DFT results

SCAN predicts that strontium scandate [Pnma, #62] has a ΔH$_f$ of -3.68 eV per atom. r2SCAN meta-GGA gives KCuTe4 [P212121] a calculated density of 5.12 g/cm^3, a formation energy with respect to competing phases of 8 meV/atom and an atomization energy per atom of 2.69 eV per atom. AMSET without the carriers' screening of phonons (r2SCAN's bands fitted to HSE06's, with spin-orbit coupling) gives LiGa$_6$Si [Imm2, #44] an AMSET-calculated hole mobility μ$_h$ at 900 K of 68 cm² V⁻¹ s⁻¹, an AMSET power factor S²σ at optimal hole doping at 900 K of 54.5 μW/(cm K²), a S (AMSET, p = 10¹⁹ cm⁻³, T = 900 K) of 438 μV/K, a p-type zT_max at 900 K for an assumed κ$_{lat}$ of 2.05, an AMSET hole mobility along the second-best axis at 900 K of 63 cm² V⁻¹ s⁻¹ and a polar optical phonon scattering rate of holes in the pure crystal at 900 K of 45.4 per ps. r2SCAN meta-GGA predicts that W$_4$NiP$_5$ [P6$_3$/mmc, #194] has a net spin moment of 0.00 μB per atom. HSE06 hybrid DFT gives Sn$_2$GeRuS$_4$ [Cmc2$_1$, #36] a theoretical smallest direct band-gap energy E$_g$,dir of 2.31 eV. r2SCAN meta-GGA predicts that PmMgIr [P2$_1$/m, #11] has a cell volume per atom of 21.3 Å³ per atom. r2SCAN meta-GGA predicts that half-Heusler MgCuSn has a calculated density of 5.82 g/cm^3, a formation energy with respect to competing phases of -33 meV/atom, an atomization energy per atom of 3.14 eV per atom and a N(E$_F$) of 0.33 per eV per atom. Boltzmann equation in PET-OMat, on a structure that the potential relaxed and DFT didn't predicts that Mn$_2$In$_2$O$_7$ [Fd$\bar{3}$m, #227] (temperature: 300) has an off-diagonal share of the lattice thermal conductivity at room temperature in an MLIP-based BTE calculation of 23.23 %, a proportion of heat-carrying phonon scattering due to 4-phonon interactions at room temperature (Peierls-Boltzmann equation, machine-learning force field) of 9.9 %, a mean free path above which phonons carry half of the heat at room temperature (Boltzmann transport, machine-learned potential) of 19.1 nm, a lattice thermal conductivity along the a axis at room temperature from the Boltzmann transport equation with a machine learning interatomic potential of 3.45 W m⁻¹ K⁻¹, a phononic thermal conductivity κ$_{ph}$ parallel to the crystallographic b axis at room temperature from the BTE with a machine learning potential (MLP) of 3.45 W m⁻¹ K⁻¹ and a lattice thermal conductivity along [001] at room temperature obtained by solving the BTE with MLIP force constants of 3.45 W m⁻¹ K⁻¹. perturbation theory (r2SCAN) predicts that Ge$_2$Te$_3$ [P$\bar{3}$1m, #162] (temperature: 600, bands: hse06, carriers: electrons, doping: 19) has a high-frequency dielectric constant used as input to AMSET of 11.6. r2SCAN+rVV10 gives Hg$_3$ZnS$_4$ [P3$_1$21, #152] a net spin moment of 0.00 μB per atom. r2SCAN+rVV10 gives SnGeS2 [P21/c] a net spin moment of 0.00 μB per atom. HSE06 hybrid DFT predicts that KCaVO$_4$ [Cmcm, #63] has a theoretical electronic band gap of 5.41 eV. Boltzmann transport with scattering in proportion to the density of states (r2SCAN's bands fitted to HSE06's, with spin-orbit coupling) predicts that ScTi$_2$Co$_2$Sb$_3$ [Pmn2$_1$, #31] (temperature: 600, bands: hse06, doping: 21) has a thermopower at 600 K for electron doping of 10²¹ cm⁻³ in the DOS scattering model of -106 μV/K and a Seebeck coefficient at 600 K and a hole concentration of 10²¹ cm⁻³ with a scattering rate proportional to the density of states of 22 μV/K. r2SCAN meta-GGA predicts that a (110) slab of YTcRu [Cmcm, #63] has an E$_{vac}$ − E$_F$ of 3.02 eV. In experiments on LaNiO3 (R-3c), the density is 7.219 g/cm³ (rhombohedral). r2SCAN meta-GGA predicts that perovskite LaNiO$_3$ [R$\bar{3}$c, #167] has a calculated density of 7.24 g/cm^3, a formation energy with respect to competing phases of -65 meV/atom, an atomization energy per atom of 5.91 eV per atom and a N(E$_F$) of 0.12 per eV per atom. r2SCAN meta-GGA gives Mg$_2$AlNbO$_6$ [R3, #146] a cell volume per atom of 10.1 Å³ per atom.